Computed values

Calculations on Fe2AlGe (P4/mmm) with r²SCAN yield a resistivity times mean free path along worst axis of 10.6 ×10⁻¹⁶ Ω m².
Calculations on Sc8C3As2 (C2/m) with r²SCAN yield a resistivity times mean free path along worst axis of 58.9 ×10⁻¹⁶ Ω m² and a spin polarisation of current of 0.0 %.
With r²SCAN, we obtain for Zn6CuPt3 (P21/m) a resistivity times mean free path along worst axis of 20.0 ×10⁻¹⁶ Ω m².
Calculations on BiPb2Ba3O9 (P-1) with r²SCAN yield a resistivity times mean free path along worst axis of 62.1 ×10⁻¹⁶ Ω m².
With r2SCAN+rVV10, we obtain for HgPb4Se5 (I4/mmm) a resistivity times mean free path along worst axis of 444 ×10⁻¹⁶ Ω m².
With r²SCAN, we obtain for Al3Y2Ge2 (C2/m) a resistivity times mean free path along worst axis of 23.5 ×10⁻¹⁶ Ω m².
Calculations on BaRh2In (P63/mmc) with r²SCAN yield a resistivity times mean free path along worst axis of 54.7 ×10⁻¹⁶ Ω m².
Calculations on TiTa2Ru5B2 (P4/mbm) with r²SCAN yield a resistivity times mean free path along worst axis of 64.3 ×10⁻¹⁶ Ω m².
With r²SCAN, we obtain for Sn4AuCa5 (P4/mmm) a resistivity times mean free path along worst axis of 66.7 ×10⁻¹⁶ Ω m².
With r²SCAN, we obtain for Au7Pt2 (P-62m) a resistivity times mean free path along worst axis of 12.7 ×10⁻¹⁶ Ω m².
Calculations on GaLa4Te2Se (P2/m) with r2SCAN+rVV10 yield a resistivity times mean free path along worst axis of 31.7 ×10⁻¹⁶ Ω m².
Calculations on MnLi3Sb4O12 (P1) with r2SCAN+U yield a resistivity times mean free path along worst axis of 75.2 ×10⁻¹⁶ Ω m².